Simulation summary

| Formula | Symmetry | Method | ρ [g/cm3] | Decomposition energy ΔEd (compound minus competing phases) [meV/atom] | Cohesive energy [eV per atom] |
|---|---|---|---|---|---|
| cesium magnesium iodide | P63/mmc | r2SCAN+rVV10 | 4.45 | -16 | 2.85 |